| Crystal | Symmetry | Case | Functional | Result |
|---|---|---|---|---|
| ScAuAg | I4mm | -2% uniaxial strain along [110] | DFT (PBEsol) | electronic density of states near the Fermi level (within about 0.2 eV) 0.359 states/eV per atom; average v$_{F}$ 5.489 10⁵ m/s; strain energy 4.487 meV/atom; σ$_{uniaxial}$ (tensile > 0) -4.022 GPa |
| ordered Mg$_{0.5}$Cd$_{0.25}$Hg$_{0.25}$Te | P3m1 | - | SevenNet-l3i5+D3(BJ) (machine-learned potential) | B$_{0}$ 37 GPa |
| tetragonal magnesium nickel gold nitride MgNi₂AuN | P4/mmm | - | optPBE-vdW | atomic volume 12 Å3/atom |
| Cu$_{2}$Co | P-3m1 | - | optPBE-vdW | atomic volume 12 Å3/atom |